Calculated properties

* CGe$_{4}$Si$_{7}$ in Cm: r2SCAN+rVV10 electronic DOS in a window of about ±0.4 eV centered on the Fermi energy 0.076 states/eV per atom
* GeSiO$_{4}$ in I4$_{1}$md, Sn on the Ge site, 1 in 6: HSE06@PBE theoretical largest gap near E$_{F}$ 5.132 eV, theoretical highest occupied to lowest unoccupied eigenvalue gap 5.132 eV
* PdNiSi in P-62m, Ge substituting for Si (next to 3 Ni and 6 Pd), 16.7% Ge: DFT-LDA electronic DOS in a window of about ±0.4 eV centered on the Fermi energy 0.283 states/eV per atom
* InAgCs$_{2}$Br$_{5}$Cl in I4mm: MACE-MPA-0 (machine-learned potential) volume per atom 34.7 Å³/atom
* B3N2P in P3m1, (11-20) surface, 4.1 Å film: GGA-PBEsol surface energy 1.23 J/m2
* BaMnO3 in P63mc, neutral Mn vacancy, 30-atom cell: PW91 net spin magnetization integrated over the cell 11 Bohr magnetons, maximum local spin moment 2.618 Bohr magnetons
* SiC in R-3m, (11-20) surface, 9.3 Å film: DFT-LDA work function φ 5.03 eV [measured: SiC (phase not stated): work function = 3.5 eV (apparent (Richardson) work function, thermionic emission)]
* gallium antimonide, (110) slab, about 11 Å thick, with Bi for the outermost Sb: SCAN EA 4.02 eV
* CaBa$_{3}$H$_{8}$ in Pm-3m: GGA-PBE (remark: doubtful) theoretical largest gap near E$_{F}$ 0.487 eV, theoretical highest occupied to lowest unoccupied eigenvalue gap 0.487 eV
* Fe5Co in Cmmm, (010) surface, 6.0 Å film: GGA-PBEsol (remark: doubtful) electronic DOS in a window of about ±0.2 eV centered on the Fermi energy 0.921 states/eV per atom
* Sn$_{3}$In in I4/mmm: r2SCAN meta-GGA electronic DOS in a window of about ±0.4 eV centered on the Fermi energy 0.449 states/eV per atom, Γ-point frequency of the computational cell's topmost phonon branch 105.3 cm-1
* Bi$_{2}$AgCoY$_{2}$ in R3m, Zr on the Y site (next to 1 Co), 1 in 8: GGA-PBEsol ΔE$_{sub}$ 1.21 eV